DFT results

Calculations on orthorhombic BeAl2S4 (beryllium aluminum sulfide) (Pnma) (start: r²SCAN, carriers: holes) with G0W0@r2SCAN, with spin-orbit coupling where it matters, averaged at 300 K, over all directions yield an average effective mass of holes in one-shot GW of 1.68 m₀. With G0W0@r2SCAN, with spin-orbit coupling where it matters, averaged at 300 K, over all directions, we obtain for orthorhombic Sc2S3 (scandium sulfide) (Fddd) an average effective mass of holes in one-shot GW of 0.89 m₀. Calculations on rhombohedral MgGa2N2 (magnesium gallium nitride) (R-3m) (start: r²SCAN, carriers: holes) with G0W0@r2SCAN, with spin-orbit coupling where it matters, averaged at 300 K, over all directions yield an average effective mass of holes in one-shot GW of 0.50 m₀. With G0W0@r2SCAN, with spin-orbit coupling where it matters, averaged at 300 K, over all directions, we obtain for Pb2Al2O5 (Pbcn) (start: r²SCAN, carriers: holes) an average effective mass of holes in one-shot GW of 3.23 m₀. Calculations on cubic TaRuP (tantalum ruthenium phosphide) (F-43m) with G0W0@r2SCAN, with spin-orbit coupling where it matters, averaged at 300 K, over all directions yield an average effective mass of holes in one-shot GW of 0.72 m₀. Calculations on ScSbS3 (R3m) with G0W0@r2SCAN, with spin-orbit coupling where it matters, averaged at 300 K, over all directions yield an average effective mass of holes in one-shot GW of 0.79 m₀. With G0W0@r2SCAN, with spin-orbit coupling where it matters, averaged at 300 K, over all directions, we obtain for orthorhombic GeB4O7 (Pmn21) (start: r²SCAN, carriers: holes) an average effective mass of holes in one-shot GW of 2.24 m₀. Calculations on orthorhombic MgZnSc3SbS8 (Pmm2) with G0W0@r2SCAN, with spin-orbit coupling where it matters, averaged at 300 K, over all directions yield an average effective mass of holes in one-shot GW of 0.95 m₀. With G0W0@r2SCAN, with spin-orbit coupling where it matters, averaged at 300 K, over all directions, we obtain for rhombohedral BaIn2P2 (barium indium phosphide) (R-3m) an average effective mass of holes in one-shot GW of 0.18 m₀. Calculations on orthorhombic SiC (Cmc21) (start: r²SCAN, carriers: holes) with G0W0@r2SCAN, with spin-orbit coupling where it matters, averaged at 300 K, over all directions yield an average effective mass of holes in one-shot GW of 1.32 m₀. Experiment gives SiC (alpha, wurtzite, P63mc) a hole mass of 1 m_e (300 K). Calculations on orthorhombic ordered In0.5Ga0.5As0.5P0.5 (Pmm2) (start: r²SCAN, carriers: holes) with G0W0@r2SCAN, with spin-orbit coupling where it matters, averaged at 300 K, over all directions yield an average effective mass of holes in one-shot GW of 0.28 m₀. With G0W0@r2SCAN, with spin-orbit coupling where it matters, averaged at 300 K, over all directions, we obtain for orthorhombic SnO2 (tin oxide) (Pbcn) an average effective mass of holes in one-shot GW of 2.65 m₀. Calculations on tetragonal Sr3PbSeS3 (P4/mmm) with G0W0@r2SCAN, with spin-orbit coupling where it matters, averaged at 300 K, over all directions yield an average effective mass of holes in one-shot GW of 0.17 m₀. Calculations on orthorhombic CdGeAs2 (Pna21) (start: r²SCAN, carriers: holes) with G0W0@r2SCAN, with spin-orbit coupling where it matters, averaged at 300 K, over all directions yield an average effective mass of holes in one-shot GW of 0.27 m₀. As measured, CdGeAs2 (chalcopyrite, I-42d) has a hole mass of 0.3 m_e (300 K). Calculations on rhombohedral MgAlBiTe (magnesium aluminum bismuth telluride) (R3m) with G0W0@r2SCAN, with spin-orbit coupling where it matters, averaged at 300 K, over all directions yield an average effective mass of holes in one-shot GW of 0.13 m₀. Calculations on chalcopyrite ZnGeAs2 (I-42d) (start: r²SCAN, carriers: holes) with G0W0@r2SCAN, with spin-orbit coupling where it matters, averaged at 300 K, over all directions yield an average effective mass of holes in one-shot GW of 0.33 m₀. As measured, it has a hole mass of 0.4 m_e (chalcopyrite).